{"formula": "Mn2Rh3Si", "sg": "Cmmm, no. 65", "xc": "r2SCAN", "Rh–Si nearest-neighbor distance [Å]": 2.50, "Mn–Rh nearest-neighbor distance [Å]": 2.56}
{"formula": "BaFeN2", "sg": "C2/c, no. 15", "xc": "r2SCAN", "Fe–N nearest-neighbor distance [Å]": 1.82, "Ba–N nearest-neighbor distance [Å]": 2.90}
{"formula": "Zr3Sn2S8", "sg": "C2/m, no. 12", "xc": "r²SCAN+rVV10", "Zr–S nearest-neighbor distance [Å]": 2.50, "Sn–S nearest-neighbor distance [Å]": 2.74}
{"formula": "Ti4AuGaC2", "sg": "P-6m2, no. 187", "xc": "r2SCAN", "Ti–C nearest-neighbor distance [Å]": 2.11, "Ti–Ga nearest-neighbor distance [Å]": 2.82, "Ti–Au nearest-neighbor distance [Å]": 2.86}
{"formula": "Ba2CrN3", "sg": "Cmce, no. 64", "xc": "r2SCAN", "Cr–N nearest-neighbor distance [Å]": 1.74, "Ba–N nearest-neighbor distance [Å]": 2.79}
{"formula": "AgMgIn4Se8", "sg": "R3m, no. 160", "xc": "r²SCAN+rVV10", "Ag–Se nearest-neighbor distance [Å]": 2.55, "In–Se nearest-neighbor distance [Å]": 2.61, "Mg–Se nearest-neighbor distance [Å]": 2.67}
{"formula": "Ba3RhN3", "sg": "P63/m", "xc": "r2SCAN", "Rh–N nearest-neighbor distance [Å]": 1.87, "Ba–N nearest-neighbor distance [Å]": 2.83}
{"formula": "DyCd3", "sg": "Cmcm, no. 63", "xc": "r2SCAN", "minimum Cd–Cd interatomic distance [Å]": 2.99, "Dy–Cd nearest-neighbor distance [Å]": 3.17}
{"formula": "CmBr3·6H2O", "sg": "P2/c", "xc": "r²SCAN+rVV10", "O–H nearest-neighbor distance [Å]": 0.97, "H–Br nearest-neighbor distance [Å]": 2.26, "Cm–O nearest-neighbor distance [Å]": 2.41}
{"formula": "SrLa2Ir", "sg": "R3m", "xc": "r2SCAN", "La–Ir nearest-neighbor distance [Å]": 2.87, "minimum Sr–Sr interatomic distance [Å]": 4.26}
{"formula": "FeTi5(PO4)6", "sg": "P1, no. 1", "xc": "r²SCAN+U", "P–O nearest-neighbor distance [Å]": 1.49, "Ti–O nearest-neighbor distance [Å]": 1.86, "Fe–O nearest-neighbor distance [Å]": 2.00}
{"formula": "La3Au3Si2", "sg": "Cmcm, no. 63", "xc": "r2SCAN", "Au–Si nearest-neighbor distance [Å]": 2.52, "La–Au nearest-neighbor distance [Å]": 3.08, "La–Si nearest-neighbor distance [Å]": 3.21}
{"formula": "Sc2ZnGa3", "sg": "Fmmm", "xc": "r2SCAN", "Zn–Ga nearest-neighbor distance [Å]": 2.44, "Sc–Ga nearest-neighbor distance [Å]": 2.96}
{"formula": "Fe3Rh4Al", "sg": "Pmmm, no. 47", "xc": "r2SCAN", "Fe–Rh nearest-neighbor distance [Å]": 2.58, "Rh–Al nearest-neighbor distance [Å]": 2.58}
{"formula": "C13H12ClN3O3", "sg": "Cc", "xc": "r²SCAN+rVV10", "H–O nearest-neighbor distance [Å]": 0.97, "H–N nearest-neighbor distance [Å]": 1.04, "C–H nearest-neighbor distance [Å]": 1.08, "C–O nearest-neighbor distance [Å]": 1.23, "C–N nearest-neighbor distance [Å]": 1.29, "minimum C–C interatomic distance [Å]": 1.38}
{"formula": "C4H8N2O3", "sg": "P2_1/c, no. 14", "xc": "r²SCAN+rVV10", "H–N nearest-neighbor distance [Å]": 1.02, "C–H nearest-neighbor distance [Å]": 1.09, "C–O nearest-neighbor distance [Å]": 1.24}
{"formula": "YCu6O8Cl", "sg": "Fm-3m, no. 225", "xc": "r2SCAN", "Cu–O nearest-neighbor distance [Å]": 1.91, "Y–O nearest-neighbor distance [Å]": 2.30, "Cu–Cl nearest-neighbor distance [Å]": 3.24}
{"formula": "CaAu2Zn3", "sg": "C2/m, no. 12", "xc": "r2SCAN", "Au–Zn nearest-neighbor distance [Å]": 2.54, "Ca–Au nearest-neighbor distance [Å]": 3.18}
{"formula": "NdCo2B2", "sg": "I4/mmm", "xc": "r2SCAN", "Co–B nearest-neighbor distance [Å]": 1.97, "Nd–B nearest-neighbor distance [Å]": 3.01}
{"formula": "Sc6Sb3TeSe2", "sg": "C2/m, no. 12", "xc": "r2SCAN", "Sc–Se nearest-neighbor distance [Å]": 2.80, "Sc–Sb nearest-neighbor distance [Å]": 2.83, "Sc–Te nearest-neighbor distance [Å]": 2.93}
{"formula": "BaLa4S6", "sg": "Cmcm, no. 63", "xc": "r²SCAN+rVV10", "La–S nearest-neighbor distance [Å]": 2.77, "Ba–S nearest-neighbor distance [Å]": 3.07}
{"formula": "CsRbHCl", "sg": "R3m, no. 160", "xc": "r²SCAN+rVV10", "Rb–H nearest-neighbor distance [Å]": 3.07, "Cs–H nearest-neighbor distance [Å]": 3.18, "Rb–Cl nearest-neighbor distance [Å]": 3.25}
{"formula": "NaCr(SeO4)2", "sg": "C2/m, no. 12", "xc": "r2SCAN", "Se–O nearest-neighbor distance [Å]": 1.60, "Cr–O nearest-neighbor distance [Å]": 1.95, "Na–O nearest-neighbor distance [Å]": 2.40}
{"formula": "Cs3KCa2F9", "sg": "P-3m1, no. 164", "xc": "r2SCAN", "Ca–F nearest-neighbor distance [Å]": 2.23, "K–F nearest-neighbor distance [Å]": 2.53, "Cs–F nearest-neighbor distance [Å]": 3.27}
{"formula": "RbVO2(SeO4)·3H2O", "sg": "P2_1, no. 4", "xc": "r2SCAN", "H–O nearest-neighbor distance [Å]": 0.97, "V–O nearest-neighbor distance [Å]": 1.61, "Se–O nearest-neighbor distance [Å]": 1.62, "Rb–O nearest-neighbor distance [Å]": 2.89}
{"formula": "Cs3Ce2DyS6", "sg": "C2/m, no. 12", "xc": "r²SCAN+rVV10", "Dy–S nearest-neighbor distance [Å]": 2.78, "Ce–S nearest-neighbor distance [Å]": 2.87, "Cs–S nearest-neighbor distance [Å]": 3.47}
{"formula": "Gd2ZnFeO6", "sg": "R-3, no. 148", "xc": "r²SCAN+U", "Fe–O nearest-neighbor distance [Å]": 1.94, "Zn–O nearest-neighbor distance [Å]": 2.03, "Gd–O nearest-neighbor distance [Å]": 2.27}
{"formula": "Hf3Cu4Zn2", "sg": "C2/m, no. 12", "xc": "r2SCAN", "Cu–Zn nearest-neighbor distance [Å]": 2.47, "Hf–Cu nearest-neighbor distance [Å]": 2.80}
{"formula": "La4SiBi2", "sg": "I-42d, no. 122", "xc": "r²SCAN+rVV10", "La–Si nearest-neighbor distance [Å]": 3.03, "La–Bi nearest-neighbor distance [Å]": 3.26}
{"formula": "K2MnP4O12", "sg": "Cc, no. 9", "xc": "r²SCAN+U", "P–O nearest-neighbor distance [Å]": 1.47, "Mn–O nearest-neighbor distance [Å]": 2.12, "K–O nearest-neighbor distance [Å]": 2.63}
{"formula": "K2HfBr4Cl2", "sg": "C2/m, no. 12", "xc": "r²SCAN+rVV10", "Hf–Cl nearest-neighbor distance [Å]": 2.43, "Hf–Br nearest-neighbor distance [Å]": 2.61, "K–Cl nearest-neighbor distance [Å]": 3.15}
{"formula": "Sc3Se2", "sg": "Pnma, no. 62", "xc": "r2SCAN", "Sc–Se nearest-neighbor distance [Å]": 2.70}